Calculated properties

## Au1 In5 Ni2 Pd2 (Pm)
LAK results
remark: doubtful
DOS near E_F (about ±0.2 eV): 0.368 states/eV per atom

## cubic Laves phase LuAl2 (Fd-3m)
PBEsol results
DOS near E_F (about ±0.2 eV): 0.584 states/eV per atom
G_VRH: 67.64 GPa
E_VRH: 161.4 GPa
elastic stiffness coefficient c11: 190.6 GPa
elastic stiffness coefficient c12: 36.26 GPa
elastic stiffness coefficient c44: 61.94 GPa

## anti-NiAs-type NbN, at 5 gigapascals
vdW-DF-cx results
DOS near E_F (about ±0.2 eV): 0.198 states/eV per atom
avg. Fermi velocity v_F: 4.694 10⁵ m/s

## Cu1 Ru1 (Pm3̄m), keeping the RuAl lattice
LDA results
DOS near E_F (about ±0.2 eV): 1.285 states/eV per atom
avg. Fermi velocity v_F: 3.714 10⁵ m/s
G_VRH: 59.33 GPa
E_VRH: 161.3 GPa
elastic stiffness coefficient c11: 202.9 GPa
elastic stiffness coefficient c44: 158.4 GPa

## ordered Sn₀.₂₅Ge₀.₇₅ (P4̄m2), under biaxial strain of -1% in the (110) plane
r²SCAN results
DOS near E_F (about ±0.2 eV): 0.025 states/eV per atom
E_strain: 1.869 meV/atom
average in-plane stress (σ_xx + σ_yy)/2 (tensile > 0): -1.170 GPa

## Co2 Mn3 Ni1 (P4/mmm)
PBEsol results
DOS near E_F (about ±0.2 eV): 0.866 states/eV per atom
spin polarisation near the Fermi level: 52.59 %
maximum spin magnetic moment on a single atom: 3.061 μB

## Mo1 O6 Te1 (P4/mmm), keeping the WMoO₆ lattice
r²SCAN results
remark: doubtful
DOS near E_F (about ±0.2 eV): 0.092 states/eV per atom

## TiNbB2 (P4/mmm)
PBE results
DOS near E_F (about ±0.2 eV): 0.358 states/eV per atom
avg. Fermi velocity v_F: 6.660 10⁵ m/s
G_VRH: 124.0 GPa
E_VRH: 309.5 GPa
elastic stiffness coefficient c11: 359.3 GPa
elastic stiffness coefficient c12: 180.6 GPa